Crystal  Symmetry  Functional  K0 [GPa]
Hf3Co  Cmcm  r²SCAN  118